DFT results

Calculations on the point defect Zn_i in coesite (silicon(IV) oxide) with the study of a defect (r2SCAN, against HSE06's band edges) yield a formation energy of the defect with the Fermi level at mid-gap, under growth conditions that favour it of 3.54 eV and an interstitial formation energy at mid-gap (elemental reference) of 3.54 eV.

With the study of a defect (r2SCAN, against HSE06's band edges, with one trapped carrier's self-interaction removed), we obtain for Li on Zn's site in ZnIn2GeN4 [I-42m] a formation energy of the defect with the Fermi level at mid-gap, under growth conditions that favour it of 1.40 eV.

Calculations on interstitial H in BaCaSi [Pnma] with the study of a defect (r2SCAN, against HSE06's band edges) yield a formation energy of the defect with the Fermi level at mid-gap, under growth conditions that favour it of 0.47 eV.

Calculations on interstitial Li in Sc2In4O9 [P-3c1] with the study of a defect (r2SCAN, against HSE06's band edges) yield a formation energy of the defect with the Fermi level at mid-gap, under growth conditions that favour it of -0.24 eV and an interstitial formation energy at mid-gap (elemental reference) of -2.05 eV.

With the study of a defect (r2SCAN, against HSE06's band edges), we obtain for interstitial Se in AlSiCN [P3m1] a formation energy of the defect with the Fermi level at mid-gap, under growth conditions that favour it of 8.98 eV and an interstitial formation energy at mid-gap (elemental reference) of 8.28 eV.

Calculations on the point defect O_i in ordered Mg0.2Cd0.8Se [I-4] with the study of a defect (r2SCAN+rVV10, against HSE06's band edges) yield a formation energy of the defect with the Fermi level at mid-gap, under growth conditions that favour it of 2.84 eV and an interstitial formation energy at mid-gap (elemental reference) of -0.34 eV.

With the study of a defect (r2SCAN, against HSE06's band edges), we obtain for Cr on Si's site in β-Si3N4 [P63/m] a formation energy of the defect with the Fermi level at mid-gap, under growth conditions that favour it of 1.96 eV.

Calculations on Fe on Ga's site in Zn2GaPN4 [I-4] with the study of a defect (r2SCAN, against HSE06's band edges) yield a formation energy of the defect with the Fermi level at mid-gap, under growth conditions that favour it of 1.28 eV and a mid-gap defect formation energy minimised over sites and allowed chemical potentials of 1.28 eV.

With the study of a defect (r2SCAN, against HSE06's band edges, with one trapped carrier's self-interaction removed), we obtain for the point defect Li_Mg in magnesium boronitride (Mg3BN3) [P4/mmm] a formation energy of the defect with the Fermi level at mid-gap, under growth conditions that favour it of 0.48 eV.

With the study of a defect (r2SCAN, against HSE06's band edges), we obtain for the point defect Hg_Al in ordered Ga0.125Al0.875N [Cm] a formation energy of the defect with the Fermi level at mid-gap, under growth conditions that favour it of 4.61 eV.

With the study of a defect (r2SCAN, against HSE06's band edges), we obtain for interstitial Ni in wolframite-type MgMoO4 [P2/c] a formation energy of the defect with the Fermi level at mid-gap, under growth conditions that favour it of -0.95 eV and an interstitial formation energy at mid-gap (elemental reference) of -0.95 eV.

With the study of a defect (r2SCAN, against HSE06's band edges), we obtain for the point defect F_i in ordered In0.5Ga1.5O3 [P-1] a formation energy of the defect with the Fermi level at mid-gap, under growth conditions that favour it of 2.67 eV and an interstitial formation energy at mid-gap (elemental reference) of -0.15 eV.

With the study of a defect (r2SCAN, against HSE06's band edges), we obtain for the point defect P_S in discandium trisulfide (Sc2S3) [Fddd] a formation energy of the defect with the Fermi level at mid-gap, under growth conditions that favour it of 1.55 eV.

Calculations on Si on Ge's site in Ge2SiO6 [Ibam] with the study of a defect (r2SCAN, against HSE06's band edges, with one trapped carrier's self-interaction removed) yield a formation energy of the defect with the Fermi level at mid-gap, under growth conditions that favour it of -0.36 eV and a mid-gap defect formation energy minimised over sites and allowed chemical potentials of -0.36 eV.

Calculations on Ni on Mg's site in Mg3Se2S [Cc] with the study of a defect (r2SCAN+rVV10, against HSE06's band edges) yield a formation energy of the defect with the Fermi level at mid-gap, under growth conditions that favour it of 0.75 eV.

With the study of a defect (r2SCAN, against HSE06's band edges), we obtain for the point defect As_O in cubic antiperovskite Ca3SnO a formation energy of the defect with the Fermi level at mid-gap, under growth conditions that favour it of 2.29 eV.

With the study of a defect (r2SCAN, against HSE06's band edges), we obtain for the point defect O_i in magnesium difluoride (MgF2) [Pbcn] a formation energy of the defect with the Fermi level at mid-gap, under growth conditions that favour it of 4.56 eV and an interstitial formation energy at mid-gap (elemental reference) of 3.46 eV.

With the study of a defect (r2SCAN+rVV10, against HSE06's band edges), we obtain for the point defect Au_Cu in Cu3Ga3Te4Se2 [C2] a formation energy of the defect with the Fermi level at mid-gap, under growth conditions that favour it of 0.36 eV.

Calculations on the point defect Co_i in PdSi64 [P-43m] with the study of a defect (r2SCAN, against HSE06's band edges) yield a formation energy of the defect with the Fermi level at mid-gap, under growth conditions that favour it of 2.41 eV and an interstitial formation energy at mid-gap (elemental reference) of 1.20 eV.

Calculations on the point defect O_i in ilmenite-type lithium metaniobate with the study of a defect (r2SCAN, against HSE06's band edges) yield a formation energy of the defect with the Fermi level at mid-gap, under growth conditions that favour it of 2.23 eV and an interstitial formation energy at mid-gap (elemental reference) of 1.10 eV.

Calculations on the point defect Na_i in HgGaSbTe [R3m] with the study of a defect (r2SCAN+rVV10, against HSE06's band edges) yield a formation energy of the defect with the Fermi level at mid-gap, under growth conditions that favour it of 0.72 eV and an interstitial formation energy at mid-gap (elemental reference) of -1.00 eV.

With the study of a defect (r2SCAN, against HSE06's band edges), we obtain for interstitial Ag in Y3Si6N11 [P4bm] a formation energy of the defect with the Fermi level at mid-gap, under growth conditions that favour it of 1.94 eV and an interstitial formation energy at mid-gap (elemental reference) of 1.94 eV.

With the study of a defect (r2SCAN, against HSE06's band edges, with one trapped carrier's self-interaction removed), we obtain for interstitial Mg in HfZr3O8 [I-42m] a formation energy of the defect with the Fermi level at mid-gap, under growth conditions that favour it of -0.11 eV and an interstitial formation energy at mid-gap (elemental reference) of -0.64 eV.

Calculations on Cr on Al's site in Al4C2SeS [I-4] with the study of a defect (r2SCAN, against HSE06's band edges) yield a formation energy of the defect with the Fermi level at mid-gap, under growth conditions that favour it of 1.37 eV.

With the study of a defect (r2SCAN+rVV10, against HSE06's band edges, with one trapped carrier's self-interaction removed), we obtain for the point defect Cu_Zn in Zn3TeSe2 [Cc] a formation energy of the defect with the Fermi level at mid-gap, under growth conditions that favour it of 0.18 eV and a mid-gap defect formation energy minimised over sites and allowed chemical potentials of 0.18 eV.

Calculations on the point defect Cr_Ti in MgTiN2 [R-3m] with the study of a defect (r2SCAN, against HSE06's band edges) yield a formation energy of the defect with the Fermi level at mid-gap, under growth conditions that favour it of 0.09 eV.

Calculations on the point defect Ag_i in La3Cu3Bi4 [I-43d] with the study of a defect (r2SCAN+rVV10, against HSE06's band edges) yield a formation energy of the defect with the Fermi level at mid-gap, under growth conditions that favour it of 2.10 eV and an interstitial formation energy at mid-gap (elemental reference) of 1.96 eV.

With the study of a defect (r2SCAN, against HSE06's band edges), we obtain for the point defect H_i in ordered Mg0.5Hg0.5SiP2 [I-4] a formation energy of the defect with the Fermi level at mid-gap, under growth conditions that favour it of 1.29 eV.

Calculations on the point defect Al_Si in olivine dimagnesium silicate with the study of a defect (r2SCAN, against HSE06's band edges, with one trapped carrier's self-interaction removed) yield a formation energy of the defect with the Fermi level at mid-gap, under growth conditions that favour it of 0.37 eV.

Calculations on the point defect Be_i in Mg2HgTe3 [Cc] with the study of a defect (r2SCAN+rVV10, against HSE06's band edges) yield a formation energy of the defect with the Fermi level at mid-gap, under growth conditions that favour it of 1.86 eV and an interstitial formation energy at mid-gap (elemental reference) of 1.26 eV.

With the study of a defect (r2SCAN, against HSE06's band edges), we obtain for the point defect In_Al in ordered Ga0.875Al0.125P [F-43m] a formation energy of the defect with the Fermi level at mid-gap, under growth conditions that favour it of 0.22 eV and a mid-gap defect formation energy minimised over sites and allowed chemical potentials of 0.22 eV.

Calculations on interstitial Ni in MgCdSi2P4 [I-4] with the study of a defect (r2SCAN, against HSE06's band edges) yield a formation energy of the defect with the Fermi level at mid-gap, under growth conditions that favour it of 1.37 eV and an interstitial formation energy at mid-gap (elemental reference) of 0.73 eV.